Calculated properties

r2SCAN+rVV10 predicts that C10H6Cl2N2S2 in P-1, No. 2 has an electron density of states mass of 1.7 m_e, an effective density of conduction states at 300 K of 5.3e+19 per cm³, a distance to the next conduction band of 0.36 eV, a hole mass of 8.0 m_e, a hole density of states mass of 6.9 m_e and an effective density of valence states at 300 K of 4.6e+20 per cm³. r2SCAN+rVV10 gives RbSb2 in C2/m, No. 12 an electron density of states mass of 0.59 m_e, an effective density of conduction states at 300 K of 1.1e+19 per cm³, a distance to the next conduction band of 0.57 eV, a hole mass of 0.67 m_e, a hole density of states mass of 0.79 m_e and an effective density of valence states at 300 K of 1.8e+19 per cm³. r2SCAN+U+rVV10 gives RbBa2CrBr8 in P2/m, No. 10 an electron density of states mass of 12 m_e, an effective density of conduction states at 300 K of 1.1e+21 per cm³, a distance to the next conduction band of its spin of 0.12 eV, a hole mass of 2.6 m_e, a hole density of states mass of 5.7 m_e and an effective density of valence states at 300 K of 3.4e+20 per cm³. r2SCAN gives Cs2PdIrO6 in P-3m1, No. 164 an electron density of states mass of 13 m_e, an effective density of conduction states at 300 K of 1.2e+21 per cm³, a distance to the next conduction band of its spin of 0.00 eV, a hole mass of 5.2 m_e, a hole density of states mass of 7.2 m_e and an effective density of valence states at 300 K of 4.9e+20 per cm³.